Computed values

We ran ωB97M-V/SMD//B3LYP-D4 on the second transition state in the aqueous cleavage of the Si-H bond of Si(OSiH3)(SiH3)2-H (a cluster model of silicon's native oxide) by water (helped by NH3) (3 further explicit waters, etchant at 1 mol/L, associative path; at this point: Si-H breaks and H transfer) and found that its Si-H WBO (bond to leaving group) is 0.20, its IAO partial charge of the central Si is 0.98 e and its leaving H atom charge (IAO) is -0.32 e.

We ran ωB97M-V/SMD//B3LYP-D4 on the second transition state in the aqueous oxidation of the Si-H bond of SiH(NH2)2-H (a cluster model of hydrogen-rich nitride or polysilazane) by peracetic acid (3 further explicit waters, etchant at 1 mol/L, multistep oxidation; at this point: H-O forms, Si-H breaks and O-O breaks) and found that its Si-H WBO (bond to leaving group) is 0.57, its IAO partial charge of the central Si is 1.35 e and its leaving H atom charge (IAO) is -0.15 e.

We ran ωB97M-V/SMD//B3LYP-D4 on the second transition state in the aqueous cleavage of the Si-H bond of Si(SiH3)(OH)2-H (a cluster model of silicon) by HF with H3O⁺ (3 further explicit waters, etchant at 1 mol/L, its parts already together, associative path; at this point: Si-H breaks and 2 H transfers) and found that its Si-H WBO (bond to leaving group) is 0.36, its IAO partial charge of the central Si is 1.46 e and its leaving H atom charge (IAO) is -0.29 e.

When the first transition state in the aqueous cleavage of the Si-H bond of SiH2(NH2)-H (a cluster model of hydrogen-rich nitride or polysilazane) by F⁻ (3 further explicit waters, etchant at 1 mol/L, associative path; at this point: Si-F forms) is calculated with ωB97M-V/SMD//B3LYP-D4, the Si-H WBO (bond to leaving group) is 0.91, the IAO partial charge of the central Si is 0.95 e, the leaving H atom charge (IAO) is -0.19 e and the Wiberg bond index of the forming Si–F bond is 0.14.